Simulation summary

juangodoyite Na2Cu(CO3)2 in P21/c / DFT-r2SCAN / avg. on-site spring constant k of Na: 46 N/m / avg. on-site spring constant k of Cu: 248 N/m / avg. on-site spring constant k of C: 886 N/m / avg. on-site spring constant k of O: 396 N/m
trirutile lithium hexafluorogermanate / DFT-r2SCAN / avg. on-site spring constant k of Li: 51 N/m / avg. on-site spring constant k of Ge: 613 N/m / avg. on-site spring constant k of F: 161 N/m
Cd3SeS2 in Fdd2 / r2SCAN+rVV10 / avg. on-site spring constant k of Cd: 95 N/m / avg. on-site spring constant k of Se: 123 N/m / avg. on-site spring constant k of S: 126 N/m
GaCdAgTe3 in Cm / r2SCAN+rVV10 / avg. on-site spring constant k of Ag: 55 N/m / avg. on-site spring constant k of Cd: 78 N/m / avg. on-site spring constant k of Ga: 117 N/m / avg. on-site spring constant k of Te: 114 N/m
SnCrAuSe3 in Cmcm / DFT-r2SCAN / avg. on-site spring constant k of Au: 96 N/m / avg. on-site spring constant k of Cr: 127 N/m / avg. on-site spring constant k of Sn: 78 N/m / avg. on-site spring constant k of Se: 113 N/m
MgAl2TeS6 in C2/c / DFT-r2SCAN / avg. on-site spring constant k of Mg: 85 N/m / avg. on-site spring constant k of Al: 195 N/m / avg. on-site spring constant k of Te: 148 N/m / avg. on-site spring constant k of S: 135 N/m
Mn4Be3Ge3O12S in P-43n / r2SCAN+U / avg. on-site spring constant k of Be: 247 N/m / avg. on-site spring constant k of Mn: 154 N/m / avg. on-site spring constant k of Ge: 615 N/m / avg. on-site spring constant k of O: 284 N/m / avg. on-site spring constant k of S: 120 N/m
spinel Mn ferrite / r2SCAN+U / avg. on-site spring constant k of Mn: 178 N/m / avg. on-site spring constant k of Fe: 232 N/m / avg. on-site spring constant k of O: 187 N/m
GaFe6Si in P4/mmm / DFT-r2SCAN / avg. on-site spring constant k of Fe: 169 N/m / avg. on-site spring constant k of Ga: 165 N/m / avg. on-site spring constant k of Si: 146 N/m
delafossite CuYO2 in R-3m / DFT-r2SCAN / avg. on-site spring constant k of Y: 217 N/m / avg. on-site spring constant k of Cu: 182 N/m / avg. on-site spring constant k of O: 200 N/m
titanium(IV) iodate in P-1 / r2SCAN+rVV10 / avg. on-site spring constant k of Ti: 308 N/m / avg. on-site spring constant k of I: 558 N/m / avg. on-site spring constant k of O: 218 N/m
tetragonal silver indium diselenide / r2SCAN+rVV10 / avg. on-site spring constant k of Ag: 49 N/m / avg. on-site spring constant k of In: 137 N/m / avg. on-site spring constant k of Se: 121 N/m
PdP2O7 in P21/c / DFT-r2SCAN / avg. on-site spring constant k of Pd: 621 N/m / avg. on-site spring constant k of P: 920 N/m / avg. on-site spring constant k of O: 367 N/m
In2Bi2Te5 in P-3m1 / r2SCAN+rVV10 / avg. on-site spring constant k of Bi: 57 N/m / avg. on-site spring constant k of In: 70 N/m / avg. on-site spring constant k of Te: 66 N/m
6H-Ru2DyBa3O9 / DFT-r2SCAN / avg. on-site spring constant k of Ba: 76 N/m / avg. on-site spring constant k of Dy: 265 N/m / avg. on-site spring constant k of Ru: 562 N/m / avg. on-site spring constant k of O: 170 N/m
InCrBF6 in P1 / r2SCAN+U / avg. on-site spring constant k of In: 74 N/m / avg. on-site spring constant k of Cr: 227 N/m / avg. on-site spring constant k of B: 572 N/m / avg. on-site spring constant k of F: 178 N/m
ScK3P2 in Ibam / r2SCAN+rVV10 / avg. on-site spring constant k of K: 29 N/m / avg. on-site spring constant k of Sc: 154 N/m / avg. on-site spring constant k of P: 90 N/m
Ir3Mg3Si8 in F-43m / DFT-r2SCAN / avg. on-site spring constant k of Mg: 58 N/m / avg. on-site spring constant k of Ir: 287 N/m / avg. on-site spring constant k of Si: 167 N/m
Nb2CrBa3O9 in P-3m1 / r2SCAN+U / avg. on-site spring constant k of Ba: 117 N/m / avg. on-site spring constant k of Cr: 273 N/m / avg. on-site spring constant k of Nb: 385 N/m / avg. on-site spring constant k of O: 160 N/m
VCa2O3 in Immm / r2SCAN+U / avg. on-site spring constant k of Ca: 177 N/m / avg. on-site spring constant k of V: 161 N/m / avg. on-site spring constant k of O: 146 N/m
BaV(SO4)2 in R-3 / r2SCAN+U / avg. on-site spring constant k of Ba: 79 N/m / avg. on-site spring constant k of V: 211 N/m / avg. on-site spring constant k of S: 1239 N/m / avg. on-site spring constant k of O: 363 N/m
In2Mg4N in I41/amd / DFT-r2SCAN / avg. on-site spring constant k of Mg: 81 N/m / avg. on-site spring constant k of In: 84 N/m / avg. on-site spring constant k of N: 139 N/m
In4CdAs4Se in R3m / r2SCAN+rVV10 / avg. on-site spring constant k of Cd: 85 N/m / avg. on-site spring constant k of In: 134 N/m / avg. on-site spring constant k of As: 151 N/m / avg. on-site spring constant k of Se: 112 N/m
SrCl2·6H2O in P321 / r2SCAN+rVV10 / avg. on-site spring constant k of Sr: 130 N/m / avg. on-site spring constant k of O: 561 N/m / avg. on-site spring constant k of H: 269 N/m / avg. on-site spring constant k of Cl: 45 N/m
MnNiSm2O6 in P21/c / r2SCAN+U / avg. on-site spring constant k of Sm: 214 N/m / avg. on-site spring constant k of Ni: 221 N/m / avg. on-site spring constant k of Mn: 462 N/m / avg. on-site spring constant k of O: 191 N/m
Y2VO8P in I-4m2 / DFT-r2SCAN / avg. on-site spring constant k of Y: 228 N/m / avg. on-site spring constant k of V: 846 N/m / avg. on-site spring constant k of P: 972 N/m / avg. on-site spring constant k of O: 291 N/m
manganese distannide in I4/mcm / DFT-r2SCAN / avg. on-site spring constant k of Mn: 92 N/m / avg. on-site spring constant k of Sn: 68 N/m
Na3NpO4 in Fmmm / DFT-r2SCAN / avg. on-site spring constant k of Na: 65 N/m / avg. on-site spring constant k of Np: 519 N/m / avg. on-site spring constant k of O: 142 N/m
Mg2PdO4 in Imma / DFT-r2SCAN / avg. on-site spring constant k of Mg: 194 N/m / avg. on-site spring constant k of Pd: 608 N/m / avg. on-site spring constant k of O: 231 N/m
CoTb7I12 in R-3 / r2SCAN+rVV10 / avg. on-site spring constant k of Tb: 113 N/m / avg. on-site spring constant k of Co: 208 N/m / avg. on-site spring constant k of I: 53 N/m
CrTaP in Pnma / DFT-r2SCAN / avg. on-site spring constant k of Ta: 206 N/m / avg. on-site spring constant k of Cr: 244 N/m / avg. on-site spring constant k of P: 250 N/m
Ga2BaSe2S2 in Cccm / r2SCAN+rVV10 / avg. on-site spring constant k of Ba: 64 N/m / avg. on-site spring constant k of Ga: 176 N/m / avg. on-site spring constant k of Se: 123 N/m / avg. on-site spring constant k of S: 125 N/m